Task: estimate the DD-RSH-CAM result for sulfur incorporated on the fluorine sublattice in monoclinic sodium hexafluoroscandate (reduced coordinates (0.25, 0.71, 0.42), position 4e) (remark: further charges may be stable).
Answer: (3+/1+) defect level above the top of the valence band 6.05 eV, (3+/1+) defect level below the bottom of the conduction band 7.88 eV, (1+/0) defect level above the top of the valence band 7.12 eV, (1+/0) defect level below the bottom of the conduction band 6.81 eV, (0/1-) defect level above the top of the valence band 8.36 eV and (0/1-) defect level below the bottom of the conduction band 5.58 eV

Q: What does r²SCAN give for ScHf4N5 (0001) (space group R-3m, rhombohedral) (N-terminated, with Hf, N, Hf, N and Hf beneath)?
A: The workfunction is 6.23 eV.

Q: What does r2SCAN+rVV10 give for an isolated Mn impurity in HfTe5 (hafnium pentatelluride) (space group Cmcm, orthorhombic) (remark: it replaces Hf; with a chemical potential of -3.02 eV for the replaced atom)?
A: The heat of solution ΔH_sol from the pure element is -0.15 eV.

Q: What does r2SCAN+rVV10 give for YPuBr5 (space group P21/m, monoclinic)?
A: The Pu-site μ_spin magnitude (incl. SOC) is 5.09 μ_B and the total spin magnetization with SOC is 5.86 μB per formula unit.

Task: estimate the r2SCAN with HSE06 band edges result for lithium incorporated on the gallium sublattice in ZnInGaO4 (IGZO) (space group R3m, rhombohedral).
Answer: (1-/2-) defect level above the top of the valence band 1.79 eV and (1-/2-) defect level below the bottom of the conduction band 1.22 eV

Task: estimate the r2SCAN with HSE06 band edges result for the yttrium self-interstitial in YBiO3 (space group R3c, rhombohedral) (at the defect's most favorable μ limit).
Answer: formation energy at the VBM for charge state +3 -2.29 eV, formation energy at the VBM for charge state +2 0.40 eV and formation energy at the VBM for charge state +1 3.20 eV

Task: estimate the r²SCAN result for the iron–sulfur complex (Fe_{Ga}–S_{O}) in beta-gallium sesquioxide (space group C2/m, monoclinic).
Answer: metastable (3+/2+) defect level above the top of the valence band 0.24 eV, metastable (2+/1+) defect level above the top of the valence band 0.37 eV and metastable (1+/0) defect level above the top of the valence band 1.01 eV

Task: estimate the r²SCAN result for the (001) surface of ScGa2 (space group Imma) (ending in Sc over 2 Ga).
Answer: workfunction 3.26 eV

Q: What does r²SCAN give for Au3SnSb2 (101) (space group I4/mmm, tetragonal) (terminated by a half-occupied layer of Sn, with Au beneath)?
A: The specific surface energy is 0.67 J m⁻².

Q: What does r2SCAN+rVV10 give for La6SiP4 (001) (space group Cmcm, orthorhombic) (terminated by a half-occupied layer of LaSi, with La beneath)?
A: The workfunction is 2.97 eV.

Task: estimate the r2SCAN with HSE06 band edges result for yttrium incorporated on the barium sublattice in hexagonal perovskite barium nickel trioxide (remark: further charges may be stable).
Answer: (1+/0) defect level above the top of the valence band 2.26 eV and (1+/0) defect level below the bottom of the conduction band 0.99 eV

Q: What does r2SCAN with HSE06 band edges give for aluminum incorporated on the zirconium sublattice in Sr6ZrO8 (space group Fm-3m, cubic) (remark: further charges may be stable)?
A: The no. of unpaired e⁻ (charge 0) is 1 and the no. of unpaired e⁻ (charge -1) is 0.00.

Task: estimate the r2SCAN+rVV10 with HSE06 band edges result for fluorine incorporated on the sulfur sublattice in HfS3 (hafnium trisulphide) (space group Cmcm, orthorhombic) (on the 4c site with fractional coordinates (0, 0.72, 0.25)).
Answer: no-phonon line energy for hole trapping by the defect in charge state -1 0.96 eV, Franck–Condon shift for hole capture at charge -1 0.56 eV, mean phonon energy E_ph for capture of a hole by the -1 charge state 18 meV, lower bound on the Huang–Rhys factor S for hole capture in charge state -1 30.4 and classical energy barrier for hole capture by multiphonon emission at charge -1 0.07 eV

Task: estimate the HSE result for the barium–silicon complex (Ba_{Hf}–Si_{Hf}) in monoclinic hafnium(IV) oxide (remark: the host may rearrange around Ba_Hf–Si_Hf(+1); a lower state of Ba_Hf–Si_Hf(+1) may be missing; the host may rearrange around Ba_Hf(+1); a lower state of Ba_Hf(+1) may be missing).
Answer: binding energy of the complex (Fermi level at the host's own trapped hole's level, > 0 is attractive) 1.46 eV

Task: estimate the r²SCAN result for Ce4Tm11S22 (001) (space group C2/m, monoclinic) (S-terminated, with S and Tm beneath and, on the other side, S-terminated, with S and 2 S beneath).
Answer: γ_avg 0.75 J m⁻² and average isotropic surface stress (positive = tensile) 1.8 N/m

Task: estimate the HSE result for the (100) facet of ZrNF (zirconium nitride fluoride) (space group P21/c, monoclinic) (F-terminated, with Zr beneath, from the bulk band edges).
Answer: ionization potential (IP) 6.28 eV